Within HSE06, C at an interstitial site (Cᵢ) in 2H-tungsten(IV) sulfide [P6₃/mmc] is found to have a zero-phonon line energy E_ZPL for capture of an electron by the defect with charge 0 of 0.81 eV, a relaxation energy for electron capture in charge state 0 of 0.49 eV, an average phonon energy for electron capture in charge state 0 of 28 meV, a lower bound on the HR factor for electron capture at charge 0 of 17.4 and a classical barrier height Eb for radiationless electron capture at defect charge 0 of 0.05 eV.